Simulation summary

We ran LC-ωPBE-D3(BJ)/SMD//B3LYP-D4 on the cleavage of the In–N bond by H3PO4 in water for the InCl2(H2O)-NH2 cluster model of InN (with 3 extra explicit water molecules and 1 M etchant, route where the new group first attaches to the metal) (remark: this method missed its lab check; includes the metal's uptake of water; the metal may hold too few waters) and found that its reactant-complex free energy at 25 °C, referenced to the free reactants is -31.5 kJ mol⁻¹, its free energy of the In–O bond-forming transition state TS1 relative to the isolated reactants at 25 °C is -6.0 kJ mol⁻¹, its Gibbs free energy of the intermediate (bond intact, new non-water ligand on the metal) relative to the separated reactants at 25 °C is -49.5 kJ mol⁻¹, its free energy of the second transition state (In–N bond breaking) relative to the isolated reactants at 25 °C is 19.2 kJ mol⁻¹ and its product-complex free energy at 25 °C, referenced to the free reactants is -45.0 kJ mol⁻¹. We ran ωB97M-V//ωB97X-D3(BJ) on gaseous MnMe(CO)4 (name: tetracarbonyl(methyl)manganese) and found that its proportion of Mn 3d character in the extra electron's orbital in the optimised anion structure is 48 %, its proportion of C 2p character in the extra electron's orbital in the optimised anion structure is 27 %, its proportion of O 2p character in the extra electron's orbital in the optimised anion structure is 12 %, its proportion of C 2s character in the extra electron's orbital in the optimised anion structure is 5 %, its proportion of the added electron's orbital lying outside the occupied shells of the free atoms at the optimized anion geometry is 5 % and its rms radius of the added electron's orbital at the anion equilibrium geometry is 1.7 Å.